Computed values

Task: estimate the dielectric-dependent range-separated hybrid r2SCAN result for ruthenium ad-atom on a free-standing single sheet of hexagonal BN (remark: such values missed their lab check).
Answer: (1+/0) level relative to the valence band maximum 2.59 eV, ε(+1/0) vs. vacuum -5.25 eV, (0/1−) level relative to the valence band maximum 6.11 eV and ε(0/-1) vs. vacuum -1.74 eV

Q: What does optB88-vdW//rev-vdW-DF2 give for the reaction IrCp(CO)2* → Ir(cyclo[CCHCHCHCH])(CO)2* + H* on Si-terminated IrSi(011) (axes b < a < c) (remark: the same calculation in rev-vdW-DF2 missed its lab check)?
A: The intrinsic activation energy of the surface step, from the adsorbed reactant is 0.85 eV and the apparent activation barrier, referenced to the gas-phase reactant is -1.19 eV.

Q: What does PBE0-D3(BJ) give for the gas-phase reaction SnF4(AsH3) → SnF4 + AsH3?
A: The Sn-As bond length to the leaving ligand in the reactant is 2.819 Å, the total Mayer-Wiberg bond order to the leaving ligand is 0.42, the relaxed bond stiffness (inverse compliance) of the bond being cleaved is 46 N/m, the Bader fragment charge of the leaving ligand before dissociation is 0.23 e and the non-ZPE-corrected dissociation energy to fragments in their unrelaxed geometries is 89 kJ mol⁻¹.

Q: What does optB88-vdW//rev-vdW-DF2 give for the surface reaction CH$_3$C* + O* ⟶ CH$_2$C* + OH* on the Ir(111) slab (remark: not checked against measurements)?
A: The reaction energy with each species adsorbed separately is 0.51 eV.

Task: estimate the transition-state theory on HSE06-D3(BJ)//r2SCAN+rVV10 result for the reaction [C6H6N]* + MoOCl4 → Cl* + [C6H6N]MoOCl3 at a full inhibitor layer of aniline (bound by aniline + OH* → C6H6N* + H2O; 4.5 per nm²) on amorphous Al$_2$O$_3$ surface bearing 7.2 OH groups per nm² (surface cell area 1.11 nm², p = 10 Pa) (remark: not checked against measurements; a higher saddle may lie on the way; from a constrained structure, not a true saddle; in the adsorbed product the ligand only bridges to the surface; its electronic state is in doubt; one patch of a glass that a learned potential made; the adsorbed precursor is ionized, so this holds only at about one per cell; the constraint may raise the top; the slab has a lower form; with estimated vibrations).
Answer: log10 of the site-normalised net rate (s⁻¹) at 250 °C, parallel reactions not considered -25.3, log10 of the site-normalised net rate (s⁻¹) at 400 °C, parallel reactions not considered -19.8 and log10 of the site-normalised net rate (s⁻¹) at 550 °C, parallel reactions not considered -16.2

Task: estimate the r2SCAN-D4//ωB97X-D3(BJ) result for the gas-phase dissociative ionization e⁻ + RuCpEt → RuCp + C2H5⁺ + 2 e⁻ (remark: not checked against measurements).
Answer: 0 K thermochemical limit for the reaction 11.36 eV

Task: estimate the LAK ΔSCF on r2SCAN geometries result for a Ga atom (neighbours O at 1.81, 1.85, 1.88 and 1.96 Å; nearest metal Zn at 2.95 Å) in a-InGaZnO (In:Ga:Zn = 1:1:4) (defect-free, melt-quenched sample 4) (remark: not checked against measurements; a learned potential made the glass).
Answer: Ga 2p core-level binding energy shift relative to the Ga average in the defect-free film 0.47 eV

Task: estimate the RPBE result for the H interstitial ($\mathrm{H_{i}}$) in Al (aluminum) (in the most stable geometry along its diffusion pathway) (remark: a rival form or path lies close; the same calculation in PBEsol missed its lab check).
Answer: isotropic elastic dipole (positive for lattice expansion) 2.1 eV

Q: What does DFT (LDA) give for Ba-alloyed SrTiO$_3$ perovskite with 1 Ba on the Sr sublattice per 4 formula units ((001) film at -2% biaxial strain, space group Cmm2, pseudocubic axes a ≤ b, single domain at 0 K and fixed strain) (remark: the same calculation in r2SCAN+rVV10 missed its lab check; for one orientation of the dopants; the cell is polar, so this may be a frozen ferroelectric's response; omits the quantum motion that keeps real SrTiO3 non-polar)?
A: The out-of-plane dielectric constant between fields of ±1 MV/cm is 63.9, the induced polarization along the film normal at E = 1 MV/cm (stiffer bias polarity) is 4.70 μC/cm2 and the energy stored per unit volume at a through-thickness field of 1 MV/cm of the stiffer polarity is 2.29 J/cm³.

Task: estimate the rev-vdW-DF2 result for the H-MoSTe/MoSe$_2$ heterobilayer with AbA BaB stacking (top layer S-Mo-Te from the bottom up) (stacking sequence read from the bottom up, capital letters denote anions, lattice-matched by strain) (remark: not checked against measurements; sensitive to the choice of valence shells).
Answer: interlayer distance between facing atomic planes 3.080 Å

Task: estimate the DFT-r2SCAN result for an ordered alloy with C substituting for 1 of 8 N atoms in AlN (aluminum nitride) (P6$_3$mc) (wurtzite structure, neutral Al8N7C cell of symmetry Cm, in tension along [0001], other stresses relaxed) (remark: the cell distorts with no load, and only one orientation of that was followed).
Answer: true stress at 1% tensile strain 2.52 GPa, true stress at 2.5% tensile strain 6.42 GPa and true stress at 3.1% tensile strain 7.93 GPa

Task: estimate the DD-PBE0 on HSE06 geometries result for a Ge–vacancy defect pair ($\mathrm{Ge_{Si}}$–$\mathrm{v_{C}}$) in 4H-silicon carbide (P6$_3$mc) (4H polytype, charge +1, spin 1/2, on the hexagonal site of Si and the quasi-cubic site of C, about Cs symmetry, nucleus: C with 3 Si at 1.87 to 1.88 Å and 1 Ge at 1.95 Å, 3.75 Å from the atom with the most spin, mean of 2 alike).
Answer: isotropic HFCC for ¹³C 22.5 MHz, b(¹³C) (where A∥ = a + 2b) 4.01 MHz and Voronoi spin population of the atom 0.042 electrons

Q: What does RPBE//rev-vdW-DF2 give for Al(CH$_3$)$_3$Br* → Al(CH$_3$)$_2$Br* + CH$_3$* on Mo(110) (remark: an adsorbate has partly split; a pose with a barely broken bond is lower; the path may rise further; only an estimate, as no saddle converged; a reactant or product has no intact minimum; further bonds break past the saddle)?
A: The intrinsic activation energy of the surface step, from the adsorbed reactant is 0.38 eV.

Q: What does DFT-r2SCAN give for a Zn atom (bonded to 4 O; 2.93 Å from the defect) at interstitial H (charge +1; as a hydroxyl; nearest metals Ga at 2.3 Å, Zn at 2.5 Å, Zn at 2.9 Å, In at 3.0 Å and In at 3.1 Å) in amorphous In-Ga-Zn oxide (In:Ga:Zn = 2:2:1) (remark: such values missed their lab check; a learned potential made the glass; the sign means little, as η is near 1)?
A: The ⁶⁷Zn C_Q is 13.8 MHz and the asymmetry η$_Q$ of the quadrupole coupling tensor is 0.96.

Q: What does CCSD(T)//ωB97X-D3(BJ) give for gaseous CBr2I2 (name: dibromodiiodomethane) (remark: not checked against measurements)?
A: The AIE (cation rearranges) is 9.15 eV, the vertical first electron affinity is 1.21 eV, the adiabatic electron affinity is 1.89 eV and the negative-ion vertical detachment energy is 2.57 eV.

Task: estimate the harmonic transition-state theory on optB88-vdW//rev-vdW-DF2 result for the reaction Ru(chd)(CO)3* + O* → Ru(cyclo[CH2CHCHCHCHCH])(CO)3* + OH* on Ru(10-11) (chd: 1,3-cyclohexadiene) (remark: the same calculation in rev-vdW-DF2 missed its lab check on barriers; a lower path, on which other bonds change too, may exist).
Answer: log10 k$_{fwd}$ (s⁻¹ per site, unit coverages) at 200 °C -3.0, log10 k$_{fwd}$ (s⁻¹ per site, unit coverages) at 300 °C -0.3, log10 k$_{fwd}$ (s⁻¹ per site, unit coverages) at 400 °C 1.7 and lg(k$_{rev}$/s⁻¹) at 300 °C, site-normalised, unit coverages 0.2

Q: What does rev-vdW-DF2 give for cyclo[CH(SiCl)CHCHCHCH]* on Si-terminated CoSi$_2$(111)?
A: The d$_{min}$(Si–Co), adsorbate Si to surface Co is 2.25 Å, the nearest-neighbor distance from adsorbate Si to surface Si is 2.29 Å, the d$_{min}$(C–Si), adsorbate C to surface Si is 2.02 Å, the d(Cl–Si) in the adsorbate is 2.09 Å, the d(Si–C) in the adsorbate is 1.90 Å and the longest C–C bond in the adsorbed species is 1.56 Å.

Task: estimate the LAK on r2SCAN geometries result for an O vacancy (charge +1; the missing O was bonded to 3 In and 1 Ga; nearest metals In at 1.9 Å, In at 2.0 Å, Ga at 2.4 Å, In at 2.8 Å and Zn at 3.3 Å) in a-InGaZnO (In:Ga:Zn = 2:1:1) (remark: not checked against measurements; a learned potential made the glass; it may ionize in a larger cell; this form is never the stable one in HSE06).
Answer: rms width of the whole ESR spectrum from In, Ga and H hyperfine coupling 412.3 mT, standard deviation σ of the entire In, Ga and H hyperfine pattern in ESR after removing the nucleus with the largest contribution 31.2 mT and spin participation ratio (as a fraction of a cell of about 170 atoms) 0.046

Q: What does PBE0-D3(BJ)/SMD//B3LYP-D4 give for the aqueous reaction of HCl with Hf(OH)$_3$-NH$_2$ (a model cluster for the oxidised surface of hafnium nitride) that breaks the Hf–N bond (route starting with metal binding of the new group, in 1 M pre-associated etchant with 3 extra explicit solvent waters) (remark: this method missed its lab check; includes the metal's uptake of water; the metal may hold too few waters)?
A: The G(reactant complex) − G(separated reactants) at 25 °C is -151.4 kJ mol⁻¹, the relative Gibbs energy of TS1 (Hf-Cl formation, 25 °C, separated reactants taken as zero) is -106.8 kJ mol⁻¹, the G(intermediate) − G(separated reactants) at 25 °C (bond intact, new non-aqua ligand on the metal) is -147.5 kJ mol⁻¹, the G(TS2) − G(separated reactants) for Hf–N bond breaking with H transfer at 25 °C is -93.6 kJ mol⁻¹ and the ΔG of the product complex vs. separated reactants (25 °C) is -145.4 kJ mol⁻¹.

Task: estimate the a mean-field microkinetic model on RPBE//rev-vdW-DF2 (worse than guessing on published processes) result for thermal ALD of NiSi on Ni/Si-terminated NiSi(111) from NiCp2, then SiHCl3, then H2 (doses: 10 Pa for 2 s then 100 Pa for 10 s then 100 Pa for 10 s, with 5 s purges) (remark: this model missed its lab check; the model has no sink for the precursor's carbon, so any that stays limits growth; some by-products' volatility is assumed; no growth of NiSi; that may be false, as this functional puts deposition too far uphill).
Answer: net Ni loading per cycle at T = 100 °C 0.00 atoms/nm², net Si loading per cycle at T = 100 °C 0.00 atoms/nm², net Ni loading per cycle at T = 200 °C 0.00 atoms/nm², net Si loading per cycle at T = 200 °C 0.00 atoms/nm², net Ni loading per cycle at T = 300 °C 0.00 atoms/nm² and net Si loading per cycle at T = 300 °C 0.00 atoms/nm²

Task: estimate the DFT-r2SCAN result for the Σ59 (7-13)[11-2] symmetric tilt grain boundary in CsCl-type RuAl (remark: may depend on the cell's size).
Answer: distance from the centre of the largest interstitial void to the nearest atomic nucleus 2.20 Å

Task: estimate the ωB97M-V//r2SCAN+rVV10 result for the etch reaction ZnF2(s) + H2(g) → ZnHF(g) + HF(g) of ZnF$_2$ (bulk) (P42/mnm) (remark: only r2SCAN+rVV10 has a lab check's verdict).
Answer: overall ΔE per removed atom 2.90 eV

Task: estimate the PBE0-D3(BJ) result for the gas-phase reaction Pt(mmp)2 → Pt(mmp) + mmp (mmp: 1-methoxy-2-methyl-2-propoxo) (remark: not checked against measurements).
Answer: bond dissociation enthalpy (BDE) at 298 K 390.1 kJ mol⁻¹ and reaction entropy at a temperature of 298 K and a pressure of 1 bar 248 J/(mol K)

Q: What does r2SCAN+rVV10 give for SiH3(NiPr2) adsorbed on TiN(111), with a full layer of NH in the places of the next N (coverage 1.08 per nm², intact) (remark: an idealized termination)?
A: The adsorbate net charge from Bader analysis is -0.01 e and the ΔΦ is 0.50 eV.